Calculated properties

formula & symmetry & method & result \\
\hline
CaAc2HfS6 & P21/c & r2SCAN with independent particles and HSE06's gap, at 589 nm & birefringence Δn at 589 nm for a photon energy below the direct gap 0.057; refractive index at 589 nm (for photon energies below the direct gap) 2.57 \\
LiNa2Sn3 & I41/amd, no. 141 & phonons alone in r2SCAN, at 300 K & electron mean free path λ at 300 K (r2SCAN) 6.7 nm \\